Within LAK on r2SCAN geometries, a Zn atom (neighbours O at 1.98, 2.00, 2.01 and 2.09 Å; H at 1.81 Å; nearest metal Zn at 2.78 Å; 1.81 Å from the defect) at interstitial H (charge 0; as H on metal; nearest metals Zn at 1.8 Å, Zn at 1.9 Å, In at 2.5 Å, Ga at 2.8 Å and Zn at 3.4 Å) in InGaZnO4 quenched into the amorphous state at 3 K ps⁻¹ (remark: a learned potential made the glass; the structure isn't a minimum in HSE06; the isotropic part lacks core polarization; this form is never the stable one in HSE06) is found to have an isotropic ⁶⁷Zn hyperfine coupling of -38.0 MHz, a principal ⁶⁷Zn hyperfine value (smallest in size) of -22.3 MHz, a principal ⁶⁷Zn hyperfine value (middle in size) of -36.9 MHz and a principal ⁶⁷Zn hyperfine value (largest in size) of -54.7 MHz.
A Zn atom (neighbours O at 1.93, 1.93 and 1.94 Å; nearest metal Zn at 2.88 Å; 1.83 Å from the defect) at an O vacancy (charge +1; the missing O was bonded to 4 Zn; nearest metals Zn at 1.8 Å, Zn at 2.1 Å, Zn at 2.3 Å, Zn at 2.5 Å and Zn at 3.4 Å) in amorphous gallium zinc oxide with an atomic Ga:Zn ratio of 1:5 was studied in LAK on r2SCAN geometries (remark: not checked against measurements; a learned potential made the glass; the isotropic part lacks core polarization; this form is never the stable one in HSE06), where its isotropic ⁶⁷Zn hyperfine coupling equals 76.0 MHz, its principal ⁶⁷Zn hyperfine value (smallest in size) equals 67.0 MHz, its principal ⁶⁷Zn hyperfine value (middle in size) equals 71.0 MHz and its principal ⁶⁷Zn hyperfine value (largest in size) equals 89.0 MHz.
Within HSE06 on r2SCAN geometries, a Zn atom (neighbours O at 1.84, 1.85 and 1.94 Å; nearest metal Zn at 2.74 Å; 2.49 Å from the defect) at an O vacancy (charge +1; the missing O was bonded to 1 Ga and 2 Zn; nearest metals Zn at 1.7 Å, Ga at 1.9 Å, Zn at 2.5 Å, Zn at 3.4 Å and Zn at 3.4 Å) in amorphous gallium zinc oxide with an atomic Ga:Zn ratio of 1:2 (remark: not checked against measurements; a learned potential made the glass; the isotropic part lacks core polarization; this form is never the stable one in HSE06) is found to have an isotropic ⁶⁷Zn hyperfine coupling of -4.2 MHz, a principal ⁶⁷Zn hyperfine value (smallest in size) of -2.9 MHz, a principal ⁶⁷Zn hyperfine value (middle in size) of -4.6 MHz and a principal ⁶⁷Zn hyperfine value (largest in size) of -5.1 MHz.
A Zn atom (neighbours O at 1.88, 1.96, 2.03 and 2.06 Å; nearest metal Zn at 2.80 Å; 2.29 Å from the defect) at an O vacancy (charge +1; the missing O was bonded to 1 Ga and 3 Zn; nearest metals Zn at 1.8 Å, Zn at 2.1 Å, Zn at 2.3 Å, Ga at 2.7 Å and Zn at 2.9 Å) in amorphous In-Ga-Zn oxide (In:Ga:Zn = 1:3:6) was studied in DFT (r2SCAN) (remark: not checked against measurements; a learned potential made the glass; the isotropic part lacks core polarization; this form is never the stable one in HSE06), where its isotropic ⁶⁷Zn hyperfine coupling equals -4.5 MHz, its principal ⁶⁷Zn hyperfine value (smallest in size) equals -3.7 MHz, its principal ⁶⁷Zn hyperfine value (middle in size) equals -4.4 MHz and its principal ⁶⁷Zn hyperfine value (largest in size) equals -5.3 MHz.